Within a mean-field microkinetic model on RPBE//rev-vdW-DF2 (worse than guessing on published processes), AB-type thermal ALD of Rh on Rh(111) (A = Rh(CO)2(EtCp), B = (CH3)3CNH2) (doses: 10 Pa for 2 s then 100 Pa for 10 s, with 5 s purges) (remark: this model missed its lab check; the model has no sink for the precursor's carbon, so any that stays limits growth; unlimited, CVD-like growth from an endless supply of gas, with solid C favoured) is found to have a net Rh growth per cycle (400 °C) of 92 atoms/nm².